Computed values

At the optB88-vdW//rev-vdW-DF2 level, the dissociation of adsorbed SiCl<sub>4</sub> into adsorbed SiCl<sub>3</sub> and Cl on N-covered, Si-terminated tetragonal MoSi<sub>2</sub>(112) (7.3 N nm⁻²) (lateral cell area: 1.24 nm²) (remark: the same calculation in rev-vdW-DF2 missed its lab check on clean surfaces' barriers; the surface itself rearranges; the layer rearranges into a lower form than its reference; the layer has a lower arrangement that the search missed; may include a further rebuilding of the surface) shows an activation barrier for the back reaction starting from separately adsorbed products of 1.67 eV. According to r²SCAN with a full core hole, an O atom (of a hydroxyl; neighbours Ga at 1.88 Å (which has 4 O), In at 2.18 Å (5 O); H at 0.988 Å; 0.99 Å from the defect) at interstitial H (charge +1; as a hydroxyl; nearest metals Ga at 2.3 Å, In at 2.8 Å, In at 2.9 Å, In at 3.2 Å and In at 3.3 Å) in low-density a-InGaZnO<sub>4</sub> model with ρ = 5.53 g·cm⁻³ (remark: such values missed their lab check; a learned potential made the glass) has a chemical shift of the O K absorption edge onset vs. the same atom with the defect absent of 1.80 eV and a change in oxygen K-edge X-ray absorption centroid energy from that of the same atom without the defect of 0.94 eV. At the PBE0-D4//rev-vdW-DF2 level, solid Y(C12H19N2)(C5H5)2 (C12H19N2 has SMILES CC(C)[N-]C(NC(C)C)=C1C=CC=C1) (P21/c phase, molecular solid, 4 formula units in each primitive cell) (remark: the same calculation in rev-vdW-DF2 missed its lab check on differences between like compounds) shows a static-lattice sublimation energy of 127.7 kJ/mol, an enthalpy of sublimation at 298 K, estimated as the static sublimation energy minus 2RT of 122.8 kJ/mol and a D4 London dispersion contribution to the sublimation energy (no vibrations) of 129.4 kJ/mol. At the CCSD(T)//ωB97X-D3(BJ) level, electron-impact ion-pair formation from gas-phase InH<sub>3</sub> giving InH<sub>2</sub>⁺ and H⁻ (remark: not checked against measurements) shows a thermochemical threshold at 0 K of 9.00 eV. According to transition-state theory on r²SCAN+rVV10, bis(cyclopentadienyl)dihydridomolybdenum adsorbed on a full inhibitor layer of acetic acid (bound by AcOH → C2H3O2* + ½ H2; 5.6 per nm²) on bare TiN(100) slab (slab cell with a surface area of 1.78 nm²) (remark: not checked against measurements; with estimated vibrations) has an Arrhenius activation energy for molecular desorption (250 °C) of 0.44 eV, a log10 of the pre-exponential for desorption of the adsorbed molecule without reaction, in s⁻¹, at 250 °C of 17.0, a common logarithm of k<sub>des</sub> in s⁻¹ for the molecularly adsorbed species leaving intact at 150 °C of 11.8 and a common logarithm of k<sub>des</sub> in s⁻¹ for the molecularly adsorbed species leaving intact at 250 °C of 12.8. According to r²SCAN-D4//ωB97X-D3(BJ), the gas-phase dissociative electron attachment e⁻ + SrCp → Sr + Cp⁻ (remark: not checked against measurements) has a thermochemical threshold at 0 K of 1.52 eV. At the PBEsol with a finer k-mesh on r²SCAN+rVV10 geometries level, a shorted parallel-plate capacitor made of (0001)-oriented WZ Al<sub>0.67</sub>Sc<sub>0.33</sub>N and (111)-oriented, titanium-terminated TiN electrodes (8 cation planes thick, ordered alloy with zigzag chains of the rarer cation, rock-salt TiN strained to fit the film, abrupt single-domain model, with 2/3 N added for each outermost cation at its top interface, polarized toward the top interface) (remark: the same calculation in HSE06 missed its lab check; the electrode is strained by up to 5.6%) shows an electron injection barrier at the electrode from which the polarization points away of 0.44 eV, a Schottky barrier for electrons Φ<sub>Bn</sub> (P toward the contact) of 1.47 eV, a Φ<sub>p</sub> (P pointing away from the interface) of 2.41 eV and a p-type Schottky barrier with polarisation pointing towards the interface of 1.38 eV. According to DD-PBE0 on HSE06 geometries, a vacant oxygen site in hexagonal lanthanum oxide (charge -1, spin 1/2, on the O site with 6 La at a mean 2.73 Å, about C3v symmetry, nucleus: O with 4 La at 2.31 to 2.42 Å, 2.42 Å from the atom with the most spin, mean of 3 alike) (remark: this charge is never the stable one; the defect's images may have set the spin's place) has a ¹⁷O hyperfine coupling (A<sub>xx</sub> + A<sub>yy</sub> + A<sub>zz</sub>)/3 of -2.21 MHz, an A<sub>dip</sub>(¹⁷O) (A∥ = A<sub>iso</sub> + 2A_dip) of -3.49 MHz, a ¹⁷O quadrupole coupling constant of 1.07 MHz and a ∫(ρ↑ − ρ↓) dV over the atom's Voronoi cell of 0.070 electrons. According to transition-state theory on optB88-vdW//r²SCAN+rVV10, the reaction O-H* + Ru(acac)3 → O-Ru(acac)2* + Hacac (Ru(acac)3 = tris(acetylacetonato)ruthenium) on amorphous MoO<sub>3</sub> with 4.1 OH/nm² (model of the native oxide on Mo) (surface cell area 1.46 nm², p = 10 Pa) (remark: r2SCAN+rVV10 missed its lab check on sticking probabilities; an upper limit; from a constrained structure, not a true saddle; one patch of a glass that a learned potential made; with estimated vibrations) has a log10 of the reaction probability at 250 °C of -0.3. According to r²SCAN, SrPdIn<sub>4</sub> (No. 63) (axes a < c < b) has a lattice constant a of 4.579 angstrom, a b of 17.192 angstrom and a length of lattice vector c of 7.532 angstrom. At the ωB97M-V//PBE0-D3(BJ) level, the gas-phase reaction Ta(NtBu)Et3 → Ta(NtBu)HEt2 + C2H4 (remark: not checked against measurements; the saddle lies below the separated products) shows a one-step activation enthalpy at 298 K of 113.2 kJ/mol, a Gibbs free energy of activation at 298 K and 1 bar (one step) of 120 kJ/mol, a Gibbs free energy of activation at 500 K and 1 bar (one step) of 123 kJ/mol and a Gibbs free energy of activation at 700 K and 1 bar (one step) of 125 kJ/mol. According to r²SCAN+rVV10, the (111) surface of copper with one adatom (A = 1.37 nm² per surface cell) has a surface work function of 4.63 eV.